Simulation summary

rev-vdW-DF2 predicts that Al(CH3O)(N(CH3)2) adsorbed on Al-terminated D0₂₃-ZrAl3(110) has a shortest Al–Zr bond length between adsorbate and surface of 2.67 Å, a nearest-neighbor distance from adsorbate Al to surface Al of 2.77 Å, a shortest N–Al bond length between adsorbate and surface of 2.14 Å, a shortest O–Al bond length between adsorbate and surface of 2.05 Å, an Al–N bond distance in the adsorbate of 1.94 Å and a C–N bond distance in the adsorbate of 1.48 Å.

PBEsol on HSE06 geometries gives the Si_C–B_C pair in 4H-SiC (4H polytype, charge 0, spin 1/2, on the quasi-cubic site of C and the quasi-cubic site of C, about C1 symmetry, nucleus: C with 4 Si at 1.88 to 1.89 Å, 3.11 Å from the atom with the most spin) a carbon-13 contact hyperfine coupling of 17.2 MHz, a ¹³C anisotropic hyperfine parameter b (A∥ = a + 2b) of 5.04 MHz and a Voronoi spin population of the atom of 0.050 electrons.

r2SCAN on HSE06 geometries gives a Rh_Al center in α-Al2O3 (space group R-3c) (charge +1, spin 1/2, about C1 symmetry, nucleus: O with 3 Al at 1.86 to 2.01 Å and 1 Rh at 1.95 Å, 1.95 Å from the atom with the most spin) (remark: in a test radical the isotropic part was over 25% off the all-electron value) a ¹⁷O A_iso of -10.8 MHz and a ¹⁷O anisotropic HFCC A_aniso (A∥ = A_iso + 2A_aniso) of -12.0 MHz.

HSEsol gives Sn on Hf's site next to Y on Hf's site in monoclinic HfO2 (space group P21/c) (in its lowest form at each charge) (remark: the supercell may bias an open shell's anisotropy; not checked against measurements) a formation energy shift per percent of tensile biaxial (001) strain, q = +1, at EF = EV of -96 meV/% and a dE^f/dε under [100] uniaxial tension, charge state +1, EF = EV of -18 meV/%.

rev-vdW-DF2 predicts that an ordered monolayer of the phosphonic acid C11H25O3P (R-PO(OH)2 → RPO3H* + H*, R = undecyl, H* on a surface anion) on bare rutile TiO2(110) (3.49 molecules per nm², 2 per cell) (remark: this kind of calculation missed its lab check; sensitive to the slab's thickness; protons moved, so the layer isn't quite the equation's product) has a monolayer thickness (top atom of the uncoated surface to top atom of the molecules, excluding H) of 10.9 Å.

HSE06 on r2SCAN geometries gives an O atom (bonded to 4 In; 3.10 Å from the defect) at interstitial H (charge -1; as a hydroxyl; nearest metals In at 2.4 Å, In at 2.6 Å, Zn at 2.7 Å, Zn at 2.7 Å and In at 2.8 Å) in a-In-Zn-O (cation ratio In:Zn = 2:1) (remark: such values missed their lab check; a learned potential made the glass; it may ionize in a larger cell; metals trap two of the electrons, and in HSE06 such forms are almost never as stable as charge +1; the sign means little, as η is near 1) a C_Q (e²qQ/h) of ¹⁷O of -2.38 MHz.

DFT-r2SCAN predicts that amorphous indium gallium zinc oxide (In:Ga:Zn = 2:2:1 in atomic ratio) with interstitial fluorine (charge -1, as a fluoride ion, with F bonded to In at 2.18 Å, In at 2.32 Å) (remark: a learned potential made the glass) has a highest harmonic wavenumber of the defect with the host atoms frozen of 332 cm-1 and a Bader charge on that F atom of -0.81 e.

harmonic transition-state theory on rev-vdW-DF2 gives the reaction Cu(dmap)2* → Cu(CH3N(CH3)CH2CH(CH2)O)(dmap)* + H* on Al-terminated θ-CuAl2(001) (dmap: 1-dimethylamino-2-propoxide) (remark: this method missed its lab check on barriers; a bond is so stretched that an adsorbate may be little more than its pieces) a log10(kf/s⁻¹) at 200 °C of -4.5, a log10(kf/s⁻¹) at 300 °C of -1.4 and a log10(kf/s⁻¹) at 400 °C of 0.8.

harmonic transition-state theory on RPBE//rev-vdW-DF2 predicts that CH3OH* → CH2OH* + H* on acac-precovered Ir(111) (1.9 acac/nm²) (1.61 nm² cell, acac: acetylacetonate) has a log10 of the reverse rate constant in s⁻¹ at 300 °C, per site at unit coverages of 7.8.

DFT-r2SCAN predicts that an In atom (neighbours O at 2.16, 2.17, 2.18, 2.20, 2.22 and 2.28 Å; nearest metal Ga at 3.24 Å; 5.4 Å from the defect) at an O vacancy holding one H (charge 0; as H on metal; the missing O was bonded to 2 In and 2 Ga; nearest metals Ga at 2.0 Å, Ga at 2.0 Å, In at 2.5 Å, In at 2.5 Å and In at 3.5 Å) in amorphous In-Ga-Zn-O (In:Ga:Zn = 2:3:1) (remark: a learned potential made the glass; this form is never the stable one in HSE06) has a Ns↑ − Ns↓ in the atom's PAW sphere of 0.004 electrons, an α minus β p-electron population in the atom's PAW sphere of 0.002 electrons and a l = 2 spin population in the atom's PAW augmentation sphere of 0.001 electrons.

BEEF-vdW on rev-vdW-DF2 geometries predicts that an ordered monolayer of the thiol C10H5F17S (R-SH → RS* + ½ H2, R = 1H,1H,2H,2H-perfluorodecyl) on clean TiC(100) surface (3.06 molecules per nm², 2 per cell) (remark: this kind of calculation missed its lab check; such changes were mostly too negative) has a WF shift vs. uncoated substrate of -0.04 eV.

PBEsol ΔSCF on r2SCAN+rVV10 geometries gives a Hf atom (bonded to 2 H and 12 C) of intact adsorbed HfCp2Me2 on SiO2 (amorphous, dried, strained and exposed Si, free OH: 1.4/nm²) (coverage 0.69 per nm²) (remark: its lab check passed, but had no case like this; one small patch, and a learned potential made the glass; the surface is metastable, as it has a lower form; partly dissociated, with a bond stretched by over 18%; its calibration, in a metal, may not carry over; at best metastable, as a reacted form is lower; less sure for a transition metal in a compound) a binding energy Eb of the hafnium 4f7/2 level with respect to the vacuum level of the surface without adsorbates (calibrated to one measured line) of 22.59 eV.